MS2 predicts that LuRh$_{3}$B$_{2}$ (space group #191) has a calculated band gap of 0.00 eV.

r2SCAN+D3(BJ)-ATM gives FrOsF6 (space group R-3m) (-1% biaxial strain in the (10-10) plane) a largest spin moment on one atom of 1.672 μB, an energy relative to the unstrained cell of 0.431 meV/atom and a mean in-plane stress, positive in tension of -0.369 GPa.

PET-OMat-S (machine-learned potential) predicts that Sc$_{2}$Au$_{2}$C (space group #166) (remark: without LO-TO splitting) has a top optical phonon of 488 cm⁻¹.

r2SCAN+rVV10 gives Be$_{3}$CdSeTe$_{3}$ (space group #160) a mean electron mass of 0.37 electron masses.